DFT results

At the r²SCAN+rVV10 level, a sheet of SnAt2 shows a CBM depth below vacuum of 3.75 eV.
According to PBEsol, monoclinic Pd2Pt2CoNi (P21/m, #11) (2 + 2 superlattice) has an electronic DOS in a window of about ±0.4 eV centered on the Fermi energy of 1.244 states/eV per atom, a DOS spin polarization near E_F of -42.75 % and a largest local spin magnetic moment μ_spin of 2.053 μ_B.
According to PBEsol, LiBSe2 (I-42d) has a volume per atom of 17.4 A^3/atom.
At the PBEsol level, tetragonal ScCo2Al2 (I4/mmm, #139) shows a volume per atom of 14.9 A^3/atom.
According to r²SCAN, orthorhombic MoWCr10 (Pmma, #51) (2 + 2 superlattice) (remark: doubtful: a missing or small moment may come from starting with too little spin, or none) has a formation energy of 0.29 eV per atom.
At the LDA level, a sheet of Po3Bi2 (two layers, parallel, Po over a deeper Po) shows an ionisation energy of 4.89 eV.
At the MS-PBEl level, tetragonal EuCuSeF (P4/nmm, #129) shows a theoretical electronic band gap of 0.00 eV.
At the TM level, cubic TiPdNiAl (F-43m, #216) shows an electronic DOS in a window of about ±0.4 eV centered on the Fermi energy of 0.766 states/eV per atom.
According to PBEsol, monoclinic Rh2SnSiS2 (P21, #4) (2 + 2 superlattice) (remark: doubtful: so small a gap may close between the k-points) has a theoretical electronic band gap of 0.05 eV.
At the PBEsol level, monoclinic Ca2Mg2TaNbN6 (C2, #5) (1 + 1 superlattice) shows a formation energy of -1.21 eV per atom.
According to HSE06+D3, a sheet of Sc2Se3 (two layers, parallel, Se over Sc) has a theoretical electronic band gap of 2.26 eV.
At the PET-OMAD-S (machine-learned potential) level, monoclinic Ba3Ca3S5 (C2/m, #12) (2 + 2 superlattice) shows a volume per atom of 28.9 A^3/atom.